[r²SCAN+U+rVV10 and HSE06] trigonal Mn2NiO8 (P-3): frequency of the strongest IR mode = 921 1/cm, integrated intensity of the strongest infrared absorption band = 3224 km/mol, total integrated IR intensity = 4692 km/mol, highest longitudinal-optic (LO) polar mode frequency = 1068 1/cm
[r²SCAN+rVV10 and r²SCAN] trigonal Mo3Se4Te2 (P3m1): frequency of the strongest IR mode = 242 1/cm, integrated intensity of the strongest infrared absorption band = 292 km/mol, total integrated IR intensity = 475 km/mol, highest longitudinal-optic (LO) polar mode frequency = 347 1/cm